{"compound": "hydroxylated monoclinic HfO2(001) with 7.6×10¹⁴ cm⁻² bridging OH groups", "system": "reaction O-H* + AlCl3 → O-AlCl2* + HCl (first ligand exchange), slab model with a 1.06 nm² lateral cell", "method": "ωB97M-V//r2SCAN+rVV10", "remark": "r2SCAN+rVV10 missed its lab check on barriers", "activation barrier (from the adsorbed state) [eV]": 1.09, "transition-state energy (relative to the separated reactants) [eV]": -1.93, "reverse barrier (from an intermediate) [eV]": 0.82}
{"compound": "OH-terminated amorphous SiO2 (4.1 OH nm⁻²)", "system": "reaction O-H* + O-Ga(OH)2* → (O)2Ga(OH)* + H2O (condensation; following O-H* + GaMe3 → O-GaMe2* + CH4 and then O-GaMe2* + H2O → O-GaMe(OH)* + CH4 and then O-GaMe(OH)* + H2O → O-Ga(OH)2* + CH4; the grafted Ga is bonded to one O and one OH of the surface), simulation box cross-sectional area: 1.45 nm2", "method": "HSE06-D3(BJ)//r2SCAN+rVV10", "remark": "not checked against measurements; one patch of a glass that a learned potential made", "activation barrier [eV]": 0.41, "reverse barrier (from the adsorbed products) [eV]": 0.76, "overall barrier (largest rise from any state to a later one, desorption included) [eV]": 1.06}
{"compound": "amorphous phase of Si2N2O", "system": "reaction Si-O + H2S → Si-SH + H-O of one molecule with one Si-O bond, average of 3 typical bonds", "method": "PBE0-D3(BJ) on r2SCAN+rVV10 geometries", "remark": "barely checked against measurements; a learned potential made the glass; probably about 0.2 eV too low, to judge by coupled cluster on molecules; at some sites the attacked bond doesn't fully break; includes the molecule's move from another atom, where it may react more easily; at some sites a higher saddle may lie on the way", "activation barrier (from the molecule's lowest state beside the bond) [eV]": 2.25}
{"compound": "Si(110), with one H on each top Si atom", "system": "reaction Si-H* + Si2Cl6 → Si-Si(SiCl3)Cl2* + HCl (ligand exchange on a hydrogen-ended surface; SiCl3 = trichlorosilyl), 1.25 nm² cell", "method": "r2SCAN+rVV10", "remark": "not checked against measurements", "activation barrier (from the adsorbed state) [eV]": 2.55, "transition-state energy (relative to the separated reactants) [eV]": 2.16, "reverse barrier (from the adsorbed products) [eV]": 1.61, "overall barrier (largest rise from any state to a later one, desorption included) [eV]": 2.55}
{"compound": "amorphous Si3N4 with 4.3 NH2 and 4.3 NH per nm²", "system": "reaction NH2* + H2S → SH* + NH3 (surface group's replacement), simulation box cross-sectional area: 1.16 nm2", "method": "rev-vdW-DF2//r2SCAN+rVV10", "remark": "not checked against measurements; a higher saddle may lie on the way; its edge-sharing tetrahedra may be unusually reactive; one patch of a glass that a learned potential made", "activation barrier (from the adsorbed state) [eV]": 0.86, "transition-state energy (relative to the separated reactants) [eV]": 0.35}
{"compound": "clean Ge(001)-2×1", "system": "reaction Ga (second layer) + Ge (top layer) → Ga (top layer) + Ge (second layer) (direct exchange between the top two layers; the two bonded atoms swap places directly, with no adatom or vacancy to help), 2.56 nm² cell", "method": "HSE06-D3(BJ)//r2SCAN+rVV10", "remark": "not checked against measurements; its electronic state is in doubt", "activation barrier (largest rise from a minimum to a saddle) [eV]": 1.26, "reverse barrier (largest rise from a minimum to a saddle) [eV]": 1.52}
{"compound": "Ge(100)-(2×1), with one Br on each dimer atom", "system": "etch step (*Ge)2(*GeBr)GeBr + H2O(g) → (*Ge)2(*GeBr)Ge(OH) + HBr(g) (H2O replacing Br), 1.28 nm² cell", "method": "HSE06-D3(BJ)//r2SCAN+rVV10", "remark": "r2SCAN+rVV10 missed its lab check on barriers", "activation barrier (from the adsorbed state) [eV]": 1.23, "transition-state energy (relative to the separated reactants) [eV]": 0.80, "reverse barrier (from the adsorbed products) [eV]": 0.25, "overall barrier (largest rise from any state to a later one, desorption included) [eV]": 1.30}
{"compound": "GaAs (001) (clean, c(4x4) beta reconstruction)", "system": "reaction Sb(CH3)3(g) → Sb(CH3)2* + CH3* (dissociative adsorption) at the two atoms of one dimer (bare As and bare As), middle dimer in its block, cell area 1.28 nm²", "method": "HSE06-D3(BJ)//r2SCAN+rVV10", "remark": "r2SCAN+rVV10 missed its lab check on barriers; one fragment hasn't reached its own site", "activation barrier (from the adsorbed state) [eV]": 2.46, "transition-state energy (relative to the separated reactants) [eV]": 1.70, "overall barrier (largest rise from any state to a later one) [eV]": 2.46}
{"compound": "(100) crystal plane of beta-phase ZrF4, as a surface", "system": "ligand transfer F* + SiCl4 → Cl* + SiFCl3, which hands Cl to a top Zr atom (originally bonded to 6 F; already with 1 Cl in place of as many F), periodic surface cell, 1.54 nm² in area", "method": "r2SCAN+rVV10", "remark": "this method missed its lab check on barriers", "activation barrier (from the adsorbed state) [eV]": 0.86, "transition-state energy (relative to the separated reactants) [eV]": 0.31, "reverse barrier (from the adsorbed products) [eV]": 0.82, "overall barrier (largest rise from any state to a later one, desorption included) [eV]": 0.86}
{"compound": "5-fold site of α-AlF3(01-12)", "system": "ligand transfer F* + Zn(C2H5)2 → C2H5* + ZnF(C2H5), which hands C2H5 to a top Al atom (originally bonded to 5 F), periodic surface cell, 1.92 nm² in area", "method": "r2SCAN+rVV10", "remark": "this method missed its lab check on barriers; a lower path may exist", "activation barrier (from the adsorbed state) [eV]": 0.67, "transition-state energy (relative to the separated reactants) [eV]": -0.76, "reverse barrier (from the adsorbed products) [eV]": 0.04}
{"compound": "Ge(110) surface with its remaining dangling bonds terminated by H", "system": "reaction Br* + H* → HBr(g) (recombinative desorption) at two top atoms that face each other across a trough (Ge-Br and Sn-H), slab model with a 1.36 nm² lateral cell", "method": "r2SCAN+rVV10", "remark": "this method missed its lab check on barriers; no saddle was found", "activation barrier [eV]": 2.21, "overall barrier (largest rise from any state to a later one, desorption included) [eV]": 2.21}
{"compound": "bare Rh(111)", "system": "reaction WF5* → WF4* + F* (further dissociation; following WF6 → WF5* + F*; the grafted W is bonded to three Rh of the surface), 0.99 nm² cell", "method": "r2SCAN+rVV10", "remark": "not checked against measurements; r2SCAN+rVV10's magnetism here may be an artefact", "activation barrier [eV]": 0.41, "reverse barrier [eV]": 0.33}
{"compound": "clean a-InGaZnO4 surface", "system": "etch step COF2(g) → COF (on 1 Ga and 1 O) + F (on 2 Zn), with the surface's O-Ga and In-O formed (COF2 breaking its C-F bond), simulation box with 1.16 nm² in-plane area", "method": "rev-vdW-DF2//r2SCAN+rVV10", "remark": "not checked against measurements; a higher saddle may lie on the way; one patch of a glass that a learned potential made; the path starts from an adduct; the saddle covers only a later part of the step", "activation barrier (from the adsorbed state) [eV]": 0.26, "transition-state energy (relative to the separated reactants) [eV]": -0.75, "overall barrier (largest rise from any state to a later one) [eV]": 0.26}
{"compound": "H-covered InN(0001)-2×2 with N adatoms", "system": "reaction NH2(g) + H* → NH3(g) (abstraction by a radical) at a surface N adatom, 1.30 nm² cell", "method": "HSE06-D3(BJ)//r2SCAN+rVV10", "remark": "r2SCAN+rVV10 missed its lab check on barriers; the surface has already gained unpaired spins", "activation barrier (from the adsorbed state) [eV]": 0.44, "overall barrier (largest rise from any state to a later one, desorption included) [eV]": 1.36}
{"compound": "Si0.5Ge0.5(100)-(2×1), with one F on each dimer atom", "system": "etch step F2(g) → F (on a further Ge) + F (on its neighbour Ge and a further Ge), with the surface's Ge-Ge parted (the first reaction of F2 near the Si-Ge back bond of (*Ge)2SiF2; once the site has reacted with 1 F2), near the site: one Ge atom starts bonded to Si at 2.37, Ge at 2.43, Ge at 2.44, Ge at 2.44 Å, 1.22 nm² cell", "method": "r2SCAN+rVV10", "remark": "this method missed its lab check on barriers; another bond may react more easily; one random arrangement of the alloy", "activation barrier (from the adsorbed state) [eV]": 0.05, "transition-state energy (relative to the separated reactants) [eV]": -0.19, "reverse barrier [eV]": 4.49, "overall barrier (largest rise from any state to a later one) [eV]": 0.05}
{"compound": "amorphous phase of GeSe2", "system": "reaction Ge-Se + HF → Ge-F + H-Se of one molecule with one Ge-Se bond, average of 3 typical bonds", "method": "rev-vdW-DF2 on r2SCAN+rVV10 geometries", "remark": "barely checked against measurements; a learned potential made the glass; probably about 0.2 eV too low, to judge by coupled cluster on molecules; a higher saddle may lie on the way", "activation barrier (from the molecule's lowest state beside the bond) [eV]": 1.24}
{"compound": "pristine InP(110) surface", "system": "etch step *InCl + Cl2(g) → *InCl-Cl + Cl (on 1 P), where Cl is shared with In (Cl2 splitting its Cl-Cl bond; once the site has reacted with 1 Cl2), periodic surface cell, 1.47 nm² in area", "method": "RPBE//r2SCAN+rVV10", "remark": "not checked against measurements; a barrierless path may exist; a higher saddle may lie on the way; a lower path may exist; the saddle covers only a later part of the step", "activation barrier (from the start of the path) [eV]": 0.66, "transition-state energy (relative to the separated reactants) [eV]": -1.49}
{"compound": "HfF4(100) facet", "system": "ligand transfer F* + SiBr4 → Br* + SiFBr3, which hands Br to a top Hf atom (originally bonded to 6 F), periodic surface cell, 1.52 nm² in area", "method": "HSE06-D3(BJ)//r2SCAN+rVV10", "remark": "r2SCAN+rVV10 missed its lab check on barriers", "activation barrier (from the adsorbed state) [eV]": 0.85, "transition-state energy (relative to the separated reactants) [eV]": 0.23, "reverse barrier (from the adsorbed products) [eV]": 0.94}
{"compound": "bare Cu2O(111)", "system": "reaction AlMe3 → AlMe2* + Me* (dissociative adsorption), simulation box cross-sectional area: 1.24 nm2", "method": "r2SCAN+rVV10", "remark": "this method missed its lab check on barriers; the reference surface relaxed to a lower form; the saddle covers only part of the step", "activation barrier (from the adsorbed state) [eV]": 0.29, "transition-state energy (relative to the separated reactants) [eV]": -2.15, "reverse barrier [eV]": 0.89}
{"compound": "hydroxylated wurtzite ZnO(0001) with 5.6×10¹⁴ cm⁻² bridging OH groups", "system": "reaction O-Sn(OMe)3* + H2O → O-Sn(OH)(OMe)2* + MeOH (co-reactant's ligand exchange; following O-H* + Sn(OMe)4 → O-Sn(OMe)3* + MeOH; the grafted Sn is bonded to one O and one OH of the surface), slab model with a 1.08 nm² lateral cell", "method": "rev-vdW-DF2//r2SCAN+rVV10", "remark": "r2SCAN+rVV10 missed its lab check on barriers; a higher saddle may lie on the way; the barrier may be largely the molecule's release from another site; the polar slab has an unscreened field", "activation barrier (from the adsorbed state) [eV]": 0.86, "transition-state energy (relative to the separated reactants) [eV]": -0.33, "reverse barrier (from the adsorbed products) [eV]": 0.25, "overall barrier (largest rise from any state to a later one, desorption included) [eV]": 1.17}
{"compound": "TiN(111), with a full layer of NH in the places of the next N", "system": "reaction N-H* + SiCl4 → N-SiCl3* + HCl (first ligand exchange), 0.93 nm² cell", "method": "r2SCAN+rVV10", "remark": "this method missed its lab check on barriers; a higher saddle may lie on the way", "activation barrier (from the adsorbed state) [eV]": 1.20, "transition-state energy (relative to the separated reactants) [eV]": 0.80, "reverse barrier (from the adsorbed products) [eV]": 1.68, "overall barrier (largest rise from any state to a later one, desorption included) [eV]": 1.20}
{"compound": "hydroxylated hexagonal La2O3(0001) (10.0 OH nm⁻²)", "system": "reaction O-H* + Ta(NMe2)5 → O-Ta(NMe2)4* + HNMe2 (first ligand exchange), slab model with a 1.20 nm² lateral cell", "method": "RPBE//r2SCAN+rVV10", "remark": "r2SCAN+rVV10 missed its lab check on barriers", "activation barrier (from the adsorbed state) [eV]": 0.26, "transition-state energy (relative to the separated reactants) [eV]": 1.77, "reverse barrier (from the adsorbed products) [eV]": 0.80, "overall barrier (largest rise from any state to a later one, desorption included) [eV]": 1.77}
{"compound": "pristine monoclinic WO3(001)", "system": "etch step HF(g) → F (on 1 W) + H (on 1 O) (HF splitting its H-F bond, starting over W and O), periodic surface cell, 1.08 nm² in area", "method": "ωB97M-V//r2SCAN+rVV10", "remark": "not checked against measurements", "activation barrier (from the adsorbed state) [eV]": 0.17, "transition-state energy (relative to the separated reactants) [eV]": -0.56, "overall barrier (largest rise from any state to a later one) [eV]": 0.17}
{"compound": "hydroxyl-covered α-phase Al2O3(0001), terminal OH 5.1 nm⁻², bridging OH 5.1 nm⁻²", "system": "etch step *Al + *OH + HCl(g) → *Al-Cl + H2O(g) (HCl turning OH into H2O), simulation box with 1.37 nm² in-plane area", "method": "HSE06-D3(BJ)//r2SCAN+rVV10", "remark": "not checked against measurements; a barrierless path may exist; a higher saddle may lie on the way; the saddle covers only a later part of the step", "activation barrier (from the start of the path) [eV]": 0.05, "transition-state energy (relative to the separated reactants) [eV]": -0.73, "overall barrier (largest rise from any state to a later one, desorption included) [eV]": 0.73}